* a-InGaZnO₄, Zn atom (bonded to 5 O; 3.44 Å from the defect) at interstitial H (charge +1; as a hydroxyl; nearest metals Ga at 2.3 Å, Ga at 2.4 Å, Zn at 2.6 Å, Zn at 2.6 Å and Ga at 2.9 Å): r²SCAN (remark: such values missed their lab check; a learned potential made the glass) ⁶⁷Zn quadrupole coupling constant (C_Q) -12.4 MHz, quadrupolar asymmetry 0.40
* amorphous In-Ga-Zn oxide (In:Ga:Zn = 1:1:2), Zn atom (bonded to 4 O; to 5 O without the defect; 2.04 Å from the defect) at an O vacancy (charge 0; the missing O was bonded to 1 Ga and 3 Zn; nearest metals Ga at 1.4 Å, Zn at 1.7 Å, Zn at 2.0 Å, Zn at 2.2 Å and In at 2.9 Å): r²SCAN (remark: such values missed their lab check; a learned potential made the glass) ⁶⁷Zn quadrupole coupling constant (C_Q) -27.8 MHz, quadrupolar asymmetry 0.84
* amorphous In-Ga-Zn oxide (In:Ga:Zn = 1:1:4), Zn atom (bonded to 4 O; 2.76 Å from the defect) at interstitial H (charge -1; as a hydroxyl; nearest metals In at 2.5 Å, Zn at 2.7 Å, Zn at 2.7 Å, Zn at 2.7 Å and Zn at 2.7 Å): HSE06 on r2SCAN geometries (remark: such values missed their lab check; a learned potential made the glass; metals trap two of the electrons, and in HSE06 such forms are almost never as stable as charge +1; includes a lasting rearrangement of the glass) ⁶⁷Zn quadrupole coupling constant (C_Q) 16.9 MHz
* amorphous mixed oxide of indium, gallium and zinc in the atomic proportions 3:1:1, Zn atom (bonded to 5 O; to 4 O without the defect; 3.71 Å from the defect) at an O vacancy (charge 0; the missing O was bonded to 2 In and 1 Zn; nearest metals In at 1.7 Å, Zn at 1.8 Å, In at 1.9 Å, In at 3.3 Å and Zn at 3.3 Å): r²SCAN (remark: such values missed their lab check; a learned potential made the glass; it may ionize in a larger cell; includes a lasting rearrangement of the glass) ⁶⁷Zn quadrupole coupling constant (C_Q) -15.8 MHz, quadrupolar asymmetry 0.67
* amorphous mixed oxide of indium, gallium and zinc in the atomic proportions 5:1:6, Zn atom (bonded to 4 O; 3.78 Å from the defect) at interstitial H (charge +1; as a hydroxyl; nearest metals Zn at 2.4 Å, Zn at 2.5 Å, In at 2.5 Å, Zn at 2.5 Å and Ga at 2.6 Å): LAK on r2SCAN geometries (remark: such values missed their lab check; a learned potential made the glass) ⁶⁷Zn quadrupole coupling constant (C_Q) -16.9 MHz
* amorphous Ga-Zn oxide (Ga:Zn = 1:2), Zn atom (bonded to 4 O; 2.56 Å from the defect) at interstitial H (charge +1; as a hydroxyl; nearest metals Ga at 2.4 Å, Zn at 2.5 Å, Zn at 2.5 Å, Zn at 2.6 Å and Zn at 2.8 Å): LAK on r2SCAN geometries (remark: such values missed their lab check; a learned potential made the glass; includes a lasting rearrangement of the glass) ⁶⁷Zn quadrupole coupling constant (C_Q) 19.8 MHz
* In-Zn-O in the amorphous phase (In:Zn at. ratio 1:3), Zn atom (neighbours O at 1.94, 1.96 and 2.10 Å; H at 1.57 Å; nearest metal Zn at 2.82 Å; 1.57 Å from the defect) at an O vacancy holding one H (charge -1; as H on metal; the missing O was bonded to 1 In and 3 Zn; nearest metals In at 1.4 Å, Zn at 1.8 Å, Zn at 2.1 Å, Zn at 2.7 Å and Zn at 3.3 Å): LAK on r2SCAN geometries (remark: such values missed their lab check; a learned potential made the glass; it may ionize in a larger cell; metals trap two of the electrons, and in HSE06 such forms are almost never as stable as charge +1; the sign means little, as η is near 1) ⁶⁷Zn quadrupole coupling constant (C_Q) 26.6 MHz, quadrupolar asymmetry 1
* amorphous mixed oxide of indium, gallium and zinc in the atomic proportions 1:3:6, Zn atom (bonded to 4 O and 1 H; to 4 O without the defect; 1.96 Å from the defect) at interstitial H (charge -1; as H on metal; nearest metals Ga at 1.6 Å, Zn at 2.0 Å, Zn at 2.1 Å, Zn at 3.2 Å and Zn at 3.3 Å): LAK on r2SCAN geometries (remark: such values missed their lab check; a learned potential made the glass; usually not the lowest form at this charge) ⁶⁷Zn quadrupole coupling constant (C_Q) 21.3 MHz